Q: What does GGA-PBEsol give for face-centered cubic cobalt metal (+2.4% biaxial strain in the (001) plane)?
A: The magnetization M is 1.63 μB/atom.
Experimentally, unstrained Co (close-packed cubic, Fm-3m) has a saturation moment per atom of 1.7 μB.